{"compound": "Ga2Au2CaSr", "space_group": "P-3m1", "method": "HSE06", "computed energy band gap [eV]": 0.00}
{"compound": "LiNaFr2Te2", "space_group": "P-4m2", "method": "LDA", "computed energy band gap [eV]": 1.63}